amorphous Al<sub>2</sub>O<sub>3</sub> on an amorphous SiO<sub>2</sub> substrate, O atom (bonded to 3 Al at 1.78 to 1.94 Å; 3.5 Å from the defect's centre; 3.7 Å into the amorphous Al2O3 from the other interface) at an O vacancy (charge 0; 4.4 Å into the amorphous Al2O3 from the interface) in a stack | r²SCAN ΔSCF on HSE06 geometries (remark: atoms' shifts narrowly missed their lab check; one small model of the interface; includes a wider rearrangement of the stack; atoms move off their sites) | change in the same atom's O 1s binding energy on introducing the defect 0.15 eV
ZnTe in F-43m, Pd on Zn's site | HSE06 (remark: a charge may not be stable) | q<sub>max</sub> (stable charge states) 1 e
amorphous Al<sub>2</sub>O<sub>3</sub> on an amorphous In<sub>3</sub>GaZn<sub>2</sub>O<sub>8</sub> substrate, O atom (bonded to 1 H at 1.00 Å, 1 Zn at 1.97 Å, 1 Ga at 2.02 Å and 1 In at 2.35 Å; bonded to the added H; 1.6 Å into the amorphous In3GaZn2O8 from the interface) at an O vacancy with added H (charge +3; 0.9 Å into the amorphous In3GaZn2O8 from the interface) in a stack | HSE06 ΔSCF (remark: atoms' shifts narrowly missed their lab check; one small model of the interface; includes a wider rearrangement of the stack; atoms move off their sites; the passivant doesn't stay bonded at the defect) | change in the same atom's O 1s binding energy on introducing the defect 2.66 eV
orthorhombic TiSi in Pnma, orthorhombic, Ge substitutional on Si | r²SCAN (remark: not checked against measurements) | solution energy of Ge relative to bulk Ge and bulk Si 0.40 eV
c-BN, pair made of a C substitutional on B and a Si substitutional on B, charge 0, Cs symmetry, atom: the defect's C, with 3 N and 1 Si as neighbours | HSE06 at r²SCAN's lattice | Einstein frequency along the stiffest axis (all other atoms fixed) 1010 cm⁻¹
amorphous form of Ga<sub>2</sub>O<sub>3</sub>, Ga atom (bonded to 4 O at 1.84 to 1.86 Å) (the lower in coupling of 2 such), defect-free, quenched sample 7 | LAK on r²SCAN geometries (remark: such values missed their lab check; a learned potential made the glass) | C_Q (e²qQ/h) of ⁷¹Ga 10.9 MHz
Zn at the [001] Σ13 (510) symmetric tilt grain boundary in fcc Cu, one solute atom per 0.98 nm² | r²SCAN (remark: this method missed its lab check) | E<sub>seg</sub> at the most favorable segregation site, relative to a substitutional site in bulk Cu (negative if bound) -0.21 eV
amorphous indium gallium zinc oxide with an atomic ratio of In:Ga:Zn = 4:2:3, O atom (bonded to 3 In and 1 Zn; 3.07 Å from the defect) at an O vacancy holding one H (charge -1; as H on metal; the missing O was bonded to 1 In, 1 Ga and 2 Zn; nearest metals Zn at 1.6 Å, Ga at 1.7 Å, Zn at 2.0 Å, In at 2.6 Å and Zn at 3.2 Å) | LAK on r²SCAN geometries (remark: such values missed their lab check; a learned potential made the glass; it may ionize in a larger cell; metals trap two of the electrons, and in HSE06 such forms are almost never as stable as charge +1) | ¹⁷O quadrupole coupling C_Q (eQV_zz/h) 2.55 MHz
reaction Si2H6* → 2 SiH3* on Ni-terminated δ-Ni2Si(100) (axes b < a < c) precovered with 2.9 PF3 per nm², 1.05 nm² cell | rev-vdW-DF2 (remark: this method missed its lab check on clean surfaces' barriers; the barrier may be too high, as the path starts above the reactants' lowest state; the saddle has no imaginary mode on a rigid slab; the layer rearranges into a higher form than its reference, and a lower one may exist; the barrier may be too low, as DFT didn't follow the whole path; the clean surface was searched harder than the layer; an earlier saddle may be higher) | TS energy shift, covered minus clean surface, gas-referenced 0.35 eV
interstitial Ga in amorphous La<sub>2</sub>Si<sub>2</sub>O<sub>7</sub>, mean over cells' lowest sites | r²SCAN (remark: not checked against measurements; a learned potential made the glass) | charge-state transition level (1+/3+) referenced to the VBM 2.84 eV | charge-state transition level (0/1+) referenced to the VBM 3.85 eV
Co substituting for Al at the Σ9 (221)[1-10] symmetric tilt grain boundary in CsCl-type RuAl, substituting on the most open Al site, one solute atom per 0.80 nm² | r²SCAN (remark: not checked against measurements) | solute binding energy relative to a substitutional site in bulk RuAl, negative if bound 0.16 eV
amorphous In-Ga-Zn oxide (In:Ga:Zn = 2:3:1), O atom (bonded to 1 In, 1 Ga and 2 Zn; 2.39 Å from the defect) at interstitial H (charge +1; as a hydroxyl; nearest metals Zn at 2.5 Å, In at 2.7 Å, Zn at 2.7 Å, In at 2.8 Å and Ga at 3.1 Å) | r²SCAN (remark: not checked against measurements; a learned potential made the glass; includes a lasting rearrangement of the glass; without the cell's charged background, about 0.2 eV higher per unit of positive charge; with the core hole its sign may differ) | initial-state contribution to the O 1s binding energy shift from the average over O atoms in the defect-free film 0.19 eV | initial-state chemical shift of the O 1s XPS binding energy from the same atom's defect-free value 0.09 eV